First-principles data

| crystal | symmetry | system | functional | remark | surface energy [J/m2] | experiment |
|---|---|---|---|---|---|---|
| InAlNSb | R3m | (11-20) surface, 5.8 Å film | PBE | - | 0.5 | - |
| FeB2 (iron diboride) | #62 | (100) surface, slab thickness = 11.9 Å | vdW-DF-cx | doubtful: it includes the strain energy of another functional's geometry | 3.3 | - |
| NiAl (nickel monoaluminide) | #198 | (001) surface, slab thickness = 9.3 Å | PET-OMat-S (machine-learned potential) | - | 1.9 | - |
| AgNiIn (100) | #107 | slab thickness = 4.7 Å | LDA | - | 1.7 | - |
| W3Mo2 (010) | #69 | slab thickness = 8.9 Å | EAM (force field) | - | 2.4 | - |
| tetragonal lanthanum dicarbide (001) | - | slab thickness = 13.1 Å | PET-OMAD-S (machine-learned potential) | - | 0.7 | - |
| LiInAsCl (11-20) | #160 | slab thickness = 8.4 Å | PBEsol | - | 0.4 | - |
| Cu2GaAlO4 (11-20) | #164 | slab thickness = 4.4 Å | PBE | doubtful: it includes the strain energy of another functional's geometry | 1.1 | - |
| SnSiO4 | Pc | (010) surface, 10.7 Å film | r²SCAN | doubtful: it includes the strain energy of another functional's geometry | 0.8 | - |
| HfTiSi2 (010) | #11 | slab thickness = 5.5 Å | PBE | - | 1.9 | - |
| Zr5C2N3 (100) | #12 | slab thickness = 10.9 Å | PBEsol | - | 2.1 | - |
| TiWRh2 (110) | #123 | slab thickness = 9.8 Å | PET-OMAD-S (machine-learned potential) | - | 2.6 | - |
| PbSnSTe (11-20) | #160 | slab thickness = 6.6 Å | LDA | - | 0.5 | - |
| Ga2AlP3 | I-4m2 | (100) surface, 3.9 Å film | PBE+D3 | doubtful: it includes the strain energy of another functional's geometry | 0.8 | - |
| KI (potassium iodide) | #221 | (110) surface, slab thickness = 12.3 Å | PET-MAD-S 1.6+D3(BJ) (machine-learned potential) | - | 0.2 | KI (Fm-3m): surface energy 0.139 J/m² ((001) face, extrapolated to 0 K, cleavage or contact angle) |
| Pb2SeTe (110) | #99 | slab thickness = 6.3 Å | r²SCAN | - | 0.1 | - |
| AlRhCo2 (110) | #47 | slab thickness = 6.3 Å | LDA | doubtful: it includes the strain energy of another functional's geometry | 2.3 | - |
| HfTaN2 (11-20) | #187 | slab thickness = 7.6 Å | vdW-DF2 | doubtful: it includes the strain energy of another functional's geometry | 2.1 | - |
| AgHF2 (silver hydrogen fluoride) | #166 | (10-10) surface, slab thickness = 8.9 Å | SevenNet-l3i5 (machine-learned potential) | - | 0.3 | - |
| TiO2 (titania) | #62 | (010) surface, slab thickness = 7.4 Å | RPBE+U | doubtful: it includes the strain energy of another functional's geometry | 0.3 | TiO2 (rutile, P42/mnm): mean surface energy 2.2 J/m² (calorimetry) |
| C54 titanium disilicide (010) | - | slab thickness = 10.3 Å | AM05 | doubtful: it includes the strain energy of another functional's geometry | 2.3 | - |
| fluorite-type cobalt disilicide (110) | - | slab thickness = 9.4 Å | SevenNet-l3i5 (machine-learned potential) | - | 1.6 | - |
| NbIr3 | Pm-3m | (111) surface, 4.5 Å film | PW91 | doubtful: it includes the strain energy of another functional's geometry | 2.7 | - |
| Al3Sn | I4/mmm | (100) surface, 4.3 Å film | PET-OMAD-S (machine-learned potential) | - | 0.7 | - |
| Ta3CN2 (010) | #40 | slab thickness = 13.5 Å | PBEsol | - | 3.8 | - |
| BaLaGaO4 (100) | #107 | slab thickness = 7.9 Å | optB88-vdW | doubtful: it includes the strain energy of another functional's geometry | 1.2 | - |
| TaWMo (100) | #107 | slab thickness = 7.9 Å | PBE | doubtful: it includes the strain energy of another functional's geometry | 3.8 | - |
| GeSnO4 (001) | #14 | slab thickness = 7.7 Å | rigid-ion Morse (force field) | - | 1.9 | - |
| PdNiGeSi (010) | #11 | slab thickness = 6.9 Å | r2SCAN+rVV10 | - | 1.8 | - |
| Al5GaSb6 | Cm | (010) surface, 6.6 Å film | vdW-DF2 | doubtful: it includes the strain energy of another functional's geometry | 0.6 | - |
| TiWN (11-20) | #156 | slab thickness = 7.5 Å | PBEsol | - | 3.0 | - |
| HfTi2N2O (110) | #107 | slab thickness = 4.3 Å | SevenNet-0 (machine-learned potential) | - | 1.2 | - |